[PET-MAD-S 1.6 (machine-learned potential)] Ta2ZrTiN4 in Cmmm, #65 (remark: without LO-TO splitting): highest phonon wavenumber at q = 0 (without LO–TO splitting) = 542 1/cm
[GGA-PBEsol] PbSi3CGe3 in Pmm2, #25 (remark: without LO-TO splitting): highest phonon wavenumber at q = 0 (without LO–TO splitting) = 749 1/cm
[GGA-PBEsol] AgSbO2 in C2/c, #15 (remark: without LO-TO splitting): highest phonon wavenumber at q = 0 (without LO–TO splitting) = 624 1/cm
[HSE] MnAl2 in P6/mmm, #191 (remark: not the ground state; without LO-TO splitting): highest phonon wavenumber at q = 0 (without LO–TO splitting) = 348 1/cm
[r2SCAN+D3(BJ)] K2Li2SeTe in P4mm, #99 (remark: without LO-TO splitting): highest phonon wavenumber at q = 0 (without LO–TO splitting) = 359 1/cm
[r²SCAN] chalcopyrite cadmium tin arsenide, +2% strain applied along the [110] axis (remark: without LO-TO splitting): highest phonon wavenumber at q = 0 (without LO–TO splitting) = 224 1/cm
[r2SCAN+D3(BJ)-ATM] CsLuS2O8 in P-3m1, #164 (remark: without LO-TO splitting): highest phonon wavenumber at q = 0 (without LO–TO splitting) = 1293 1/cm
[PET-MAD-S 1.6 (machine-learned potential)] Hf2ZrVN4 in P-6m2, #187 (remark: without LO-TO splitting): highest phonon wavenumber at q = 0 (without LO–TO splitting) = 694 1/cm
[HSE12] HfRh2Pt in P4/mmm, #123 (remark: without LO-TO splitting): highest phonon wavenumber at q = 0 (without LO–TO splitting) = 225 1/cm
[GGA-PBEsol] InAl2As2Sb in Pm (remark: without LO-TO splitting): highest phonon wavenumber at q = 0 (without LO–TO splitting) = 348 1/cm
[GGA-PBEsol] CoSnF6 in R-3, #148 (remark: without LO-TO splitting): highest phonon wavenumber at q = 0 (without LO–TO splitting) = 548 1/cm
[r2SCAN+D3(BJ)] B2ClBr5 in Pm, #6 (remark: without LO-TO splitting): highest phonon wavenumber at q = 0 (without LO–TO splitting) = 891 1/cm
[r²SCAN] Ca2AlBiO6 in R3 (remark: without LO-TO splitting): highest phonon wavenumber at q = 0 (without LO–TO splitting) = 624 1/cm
[PET-OMat-S (machine-learned potential)] B11 TiAu, uniaxial strain ∥ [001]: +2.4%, transverse dimensions constant (remark: without LO-TO splitting): highest phonon wavenumber at q = 0 (without LO–TO splitting) = 263 1/cm
[HSE] Ta3Mg in P4/mmm, #123, cell parameters taken from Ta3In (remark: without LO-TO splitting): highest phonon wavenumber at q = 0 (without LO–TO splitting) = 288 1/cm
[GGA-PBEsol] MoPt2Au in P4/mmm, #123 (remark: without LO-TO splitting): highest phonon wavenumber at q = 0 (without LO–TO splitting) = 233 1/cm
[r²SCAN] SnSi9 in I-4, #82, cell parameters taken from GeSi9 (remark: without LO-TO splitting): highest phonon wavenumber at q = 0 (without LO–TO splitting) = 531 1/cm
[GGA-PBEsol] Ta2WN3 in P-62c, #190, cell parameters taken from Ta2NbN3 (remark: without LO-TO splitting): highest phonon wavenumber at q = 0 (without LO–TO splitting) = 662 1/cm
[HSE] La3P2O in Immm, #71 (remark: without LO-TO splitting): highest phonon wavenumber at q = 0 (without LO–TO splitting) = 294 1/cm
[HSE] Ba2HfZrP4 in P2/m, #10 (remark: without LO-TO splitting): highest phonon wavenumber at q = 0 (without LO–TO splitting) = 319 1/cm
[GGA-PBEsol] Li2HfN2 in P-3m1, #164 (remark: without LO-TO splitting): highest phonon wavenumber at q = 0 (without LO–TO splitting) = 646 1/cm
[MACE-MPA-0 (machine-learned potential)] Hf2MoFe in Fm-3m, #225 (remark: without LO-TO splitting): highest phonon wavenumber at q = 0 (without LO–TO splitting) = 198 1/cm
[GGA-PBEsol] Pb3Zn2STe4 in Cm (remark: without LO-TO splitting): highest phonon wavenumber at q = 0 (without LO–TO splitting) = 288 1/cm
[r²SCAN] Ta3Ir5 in Amm2, #38, 3 GPa (remark: without LO-TO splitting): highest phonon wavenumber at q = 0 (without LO–TO splitting) = 216 1/cm